Formula  Space group  Theory  Remark  Result
SrCaPd2In4 intermetallic  Amm2  r²SCAN  -  energy of formation -0.7 eV/atom
Ir2Se3  R-3c  r²SCAN  -  electrons per atom (filled shells, Ir 5d) 7.7; band centre from the valence band top (filled shells, Ir 5d) -2.90 eV; electrons per atom (filled shells, Se 4p) 4.3; band centre from the valence band top (filled shells, Se 4p) -4.35 eV
Sc2CrF8 (scandium chromium fluoride)  C2/m  r²SCAN+SOC  -  magnetic anisotropy constant 0.17 MJ/m³; magnetic anisotropy energy 0.15 meV per magnetic atom; magnetic anisotropy field 1.3 T; magnetic hardness parameter 1.39; bound on the energy product 22 kJ/m³; spin magnetisation 0.33 T
LaRu4Ge6 (lanthanum ruthenium germanide)  I-42m  r²SCAN  -  resistivity times mean free path along worst axis 32.8 ×10⁻¹⁶ Ω m²
CaNi2Al8 intermetallic  Pbam  r²SCAN  -  electrons per atom (filled shells, Ni 3d) 8.9; band centre from the Fermi level (filled shells, Ni 3d) -3.11 eV; electrons per atom (filled shells, Al 3p) 2.3; band centre from the Fermi level (filled shells, Al 3p) -4.11 eV
Y2ScZnO (yttrium scandium zinc oxide)  P4/mmm  r²SCAN  -  electrons per atom (filled shells, Y 4d) 2.3; band centre from the Fermi level (filled shells, Y 4d) -1.79 eV; electrons per atom (filled shells, Sc 3d) 1.8; band centre from the Fermi level (filled shells, Sc 3d) -1.60 eV; electrons per atom (filled shells, Zn 3d) 9.9; band centre from the Fermi level (filled shells, Zn 3d) -6.76 eV
Rb2KMg2Cl7 (rubidium potassium magnesium chloride)  I4/mmm  r²SCAN+rVV10  -  mean Bader charge (Rb) 0.87 e; mean Bader charge (K) 0.89 e; mean Bader charge (Mg) 1.74 e; mean Bader charge (Cl) -0.87 e
Ta8VGa2 intermetallic  C2/m  r²SCAN  -  states at the Fermi level 0.80 per eV per atom
Zr4GaGe3 (zirconium gallium germanide)  Pm  r²SCAN  metallic, and in good metals electrons carry most of the heat  bulk over shear modulus 1.73; longitudinal sound speed 5.68 km/s; transverse sound speed 3.25 km/s; mean sound speed 3.61 km/s; Debye temperature 403 K; minimum lattice thermal conductivity 0.95 W/(m K)
Nb3SI4Cl3  P3m1  r²SCAN+rVV10  -  hole mass (in the ab plane) 5.9 m_e; hole mass (along c) 15 m_e
TbTmO2(OH)2  Pm  r²SCAN  4f levels left out  computed band gap 4.7 eV
CaZn11Al intermetallic  C2/m  r²SCAN  -  field gradient Vzz (Ca) 0.42 ×10²¹ V/m²; field gradient's asymmetry (Ca) 0.17; quadrupole coupling size (Ca) 0.412 MHz; highest NQR line (Ca) 0.088 MHz; field gradient Vzz (Al) -0.46 ×10²¹ V/m²; field gradient's asymmetry (Al) 0.90
ScRh3B4 (scandium rhodium boride)  P63/m  r²SCAN  -  mean Bader charge (Sc) 1.67 e; mean Bader charge (Rh) -0.38 e; mean Bader charge (B) -0.13 e
Hf2V3Pt intermetallic  R-3m  r²SCAN  -  plasma frequency 3.14 eV; rms Fermi velocity 2.71 ×10⁵ m/s; resistivity times mean free path 14.6 ×10⁻¹⁶ Ω m²; lowest plasma frequency 2.50 eV; highest plasma frequency 3.42 eV; resistivity times mean free path along best axis 12.7 ×10⁻¹⁶ Ω m²
Nb3AsS3  P63/m  r²SCAN  -  shear modulus 55.7 GPa; Young's modulus 139 GPa; Poisson ratio 0.25; density 5.26 g/cm³; hydrostatic bulk modulus 91.1 GPa; universal anisotropy index 0.27
PdPt4Zn5 intermetallic  P4/mmm  r²SCAN  -  interband ε2 (3 eV) 9.8; interband ε2 (5 eV) 6.6
NaPdIO6  P-31c  r²SCAN+SOC  -  valence spin splitting 0.00 meV; valence spin splitting coefficient α 0.00 eV Å; conduction spin splitting 0.00 meV; conduction spin splitting coefficient α 0.00 eV Å
Pd3Pt2Au3 intermetallic  Immm  r²SCAN  -  unscreened plasma energy of free electrons 5.58 eV; least unscreened plasma energy over polarisations 5.10 eV; plasmonic quality −ε1/ε2 at 633 nm 0.71; sunlight absorbed by an opaque piece 29 %; daylight through a 10 nm film 26 %; width of hyperbolic range 0.00 eV
CrMnP (chromium manganese phosphide)  Pnma  r²SCAN  -  states at the Fermi level 0.39 per eV per atom
BaMg2CoGa intermetallic  P4/mmm  r²SCAN  -  interband ε2 (3 eV) 13; interband ε2 (5 eV) 5.7
NaScGa2I6 (sodium scandium gallium iodide)  R3  r²SCAN+rVV10  -  quadrupole coupling size (Sc) 0.285 MHz; highest NQR line (Sc) 0.061 MHz
HgCdS2 (mercury cadmium sulfide)  Pmn21  HSE  -  computed band gap 1.2 eV
BaAuIn2Si (barium gold indium silicide)  I4mm  r²SCAN  -  permittivity at 633 nm (ε1) 6.3; permittivity at 633 nm (ε2) 27
Np(BF4)3  P63/m  r²SCAN+U  -  electrons per atom (filled shells, F 2p) 5.5; band centre from the valence band top (filled shells, F 2p) -5.76 eV